First-principles data

Within r2SCAN+rVV10, the ligand transfer F* + Hacac → acac* + HF, which hands acac to a top Sn atom (originally bonded to 5 O and 1 F) on fluorinated (110)-oriented rutile SnO2 with a surface fluorine concentration of 9.3 atoms nm⁻² (1.29 nm^2 surface supercell) (remark: its electronic state is in doubt; sensitive to the slab's thickness; the product has a lower form) is found to have a length of the newly formed O-Sn bond in the product of 2.01 Å.